amorphous InGaZnO4 (cooled at 270 K/ps), Ga atom (bonded to 5 O; 3.56 Å from the defect) at an O vacancy holding one H (charge +1; as H on metal; the missing O was bonded to 2 In and 2 Zn; nearest metals Zn at 1.7 Å, Zn at 2.0 Å, In at 2.1 Å, In at 3.0 Å and In at 3.5 Å) by HSE06 on r2SCAN geometries (remark: such values missed their lab check; a learned potential made the glass) -> ⁷¹Ga quadrupole coupling constant (C_Q) 23.1 MHz